The initial uptake of tricarbonyl(trimethylenemethane)ruthenium after the inhibitor butylphosphonic acid (100 Pa; a layer with a one-molecule gap in each cell wherever it stays) on (100)-oriented Si substrate (2×1, every dimer atom bonded to one H) relative to an amorphous SiO$_2$ substrate (4.1 OH/nm²) (precursor at 10 Pa) was studied in transition-state theory on optB88-vdW//r2SCAN+rVV10 (no better than guessing on published processes) (remark: r2SCAN+rVV10 missed its lab check on sticking probabilities; first steps on ideal surfaces, not a film's selectivity; one patch of a glass that a learned potential made; the reference surface relaxed to a lower form; the slab has a lower form; this approach missed its lab check on selectivity; uptake on H-terminated Si is rough; uptake on SiO2 may be too high), where its log10 of the uptake rate on H-terminated Si over that on SiO2 (150 °C) equals -6.7, its log10 of the uptake rate on H-terminated Si over that on SiO2 (250 °C) equals -5.0 and its log10 of the uptake rate on H-terminated Si over that on SiO2 (350 °C) equals -3.8.